Crystal; Case; Theory; Remark; Change in potential energy ΔU at t = 6.41 fs [eV]; Change in potential energy ΔU at t = 12.99 fs [eV]; Change in potential energy ΔU at t = 22.59 fs [eV]; Change in potential energy ΔU at t = 36 fs [eV]; Change in potential energy ΔU at t = 49.25 fs [eV]; Change in potential energy ΔU at t = 69.83 fs [eV]
chlorinated m-HfO2(-111) with 2.3 terminal Cl and 6.9 bridging Cl per nm²; recoil ejection of O from the surface, PKA: O, 3 O-Hf bonds to the surface, depth 2.20 Å below the highest atom, recoil energy 14.02 eV at polar angle 50° from the outward normal, random unblocked azimuth, 1.31 nm² cell, 0 K, single MD trajectory; r2SCAN molecular dynamics; may be off, as the trajectory didn't conserve energy well; 2.36; 6.08; 8.86; 9.58; 10.50; 10.57